DFT results

1. regular Si-O bond near the interface of HfO2 on Si(001), 0.4 Å into the Si from interface 1, the upper (001) face of Si against HfO2, total charge 0, reaction: Si-O + H2 → Si-H + H-O: HISS (remark: one path at one site in one model; not checked against measurements) activation energy of the forward reaction 2.27 eV, reverse reaction barrier 0.20 eV, reaction energy 2.07 eV
2. regular Si-N bond near the interface of nitrided SiO2 on the polar faces of 4H-SiC, 1.6 Å into the amorphous SiO2 from interface 1, the Si face, (0001), of 4H-SiC against nitrided SiO2, total charge 0, reaction: Si-N + H2O → Si-OH + H-N: RPBE (remark: one path at one site in one model; may include a change elsewhere in the stack; not checked against measurements) activation energy of the forward reaction 1.52 eV, reverse reaction barrier 0.89 eV, reaction energy 0.63 eV
3. •As≡Ga3 center near the interface of HfO2 on GaAs(110), 1.2 Å into the GaAs from interface 2, the lower (110) face of GaAs against HfO2, total charge 0, reaction: As• + NH3 → As-NH2 + H: LC-ωPBE (remark: one path at one site in one model; the released atom ends up bonded, not free; not checked against measurements) activation energy of the forward reaction 2.60 eV, reverse reaction barrier 0.29 eV, reaction energy 2.30 eV
4. non-defective Si-O bond near the SiO2-on-Si0.5Ge0.5(001) interface (Si0.5Ge0.5 strained to Si), 0.6 Å into the Si0.5Ge0.5 from interface 1, total charge 0, reaction: Si-O + H2O → Si-OH + H-O: HISS (remark: one path at one site in one model; not checked against measurements) activation energy of the forward reaction 1.72 eV, reverse reaction barrier 0.65 eV, reaction energy 1.06 eV
5. dangling bond of N3≡Ga• type near the SiO2 interface with both polar faces of GaN, 0.7 Å into the GaN from interface 1, the Ga face, (0001), of GaN against SiO2, total charge 0, reaction: among the atoms of Ga• + H2S, a step that breaks Ga-O, Ga-O and S-H and forms Ga-H and Ga-S: LC-ωPBE (remark: one path at one site in one model; a more direct path may be much lower; the top is that of the reactants' approach, before the bond breaks; more than one step, with one saddle converged; not checked against measurements) activation energy of the forward reaction 0.61 eV, reverse reaction barrier 1.96 eV
6. an O vacancy near the interface of SiO2 on Si0.75Ge0.25(001) strained to Si, 0.9 Å into the Si0.75Ge0.25 from interface 1, total charge 0, reaction: Si-Si + HCl → Si-Cl + H-Si: HSE06 hybrid DFT (remark: one path at one site in one model; more than one step, with one saddle converged; not checked against measurements) activation energy of the forward reaction 0.66 eV, reverse reaction barrier 1.79 eV
7. three-Ga-backed N dangling-bond trap near SiO2 on polar-face Al0.25Ga0.75N, 0.9 Å into the Al0.25Ga0.75N from interface 2, the N face, (000-1), of Al0.25Ga0.75N against SiO2, total charge 0, reaction: N-H → bare N + H on a nearby anion: RPBE (remark: one path at one site in one model; not checked against measurements) activation energy of the forward reaction 1.02 eV, reverse reaction barrier 0.29 eV, reaction energy 0.73 eV
8. silicon dangling bond back-bonded to three silicon atoms near the interface of Al2O3 with Si(001), 0.5 Å into the Si from interface 2, the lower (001) face of Si against Al2O3, total charge -1, reaction: Si-H + H in a bond of the channel → bare Si + H2: r2SCAN meta-GGA (remark: one path at one site in one model; the bonds that change differ from those named; the same calculation in HSE06 missed its lab check) activation energy of the forward reaction 1.03 eV, reverse reaction barrier 1.04 eV, reaction energy -0.01 eV
9. dangling bond on an As atom back-bonded to one As, one Ga and one In, near the interface between Al2O3 and In0.5Ga0.5As(001) terminated by As, 1.4 Å into the In0.5Ga0.5As from interface 2, the lower As-terminated (001) face of In0.5Ga0.5As against Al2O3, total charge 0, reaction: among the atoms of As-H + HCl, a step that breaks As-H, As-H and Ga-As and forms As-As and H-H: HSE06 hybrid DFT (remark: one path at one site in one model; a more direct path may be much lower; not checked against measurements) activation energy of the forward reaction 1.89 eV, reverse reaction barrier 0.83 eV
10. a Ge dangling bond (backed by two O and one Ge) near the interface of GeO2 on Ge(001) (model 2), 1.1 Å into the amorphous GeO2 from interface 1, total charge 0, reaction: Ge-H + H′2 → Ge-H′ + HH′: r2SCAN+rVV10 (remark: one path at one site in one model; not checked against measurements) activation energy of the forward reaction 2.72 eV, reverse reaction barrier 2.25 eV, reaction energy 0.47 eV